Within r²SCAN+rVV10, CaHgSn2As2 (P-3m1) is found to have a magnetic moment of 0.00 μB/atom.
ZnTi4N3 (P63/mmc) was studied in r2SCAN, where its bulk elastic modulus equals 201 GPa.
AlLi3GeO5 (Pna21) was studied in r2SCAN, where its calculated VBM–CBM gap equals 4.90 eV.
GaIn5Pt3Rb (Pmmn) was studied in r²SCAN+rVV10, where its calculated VBM–CBM gap equals 0.00 eV.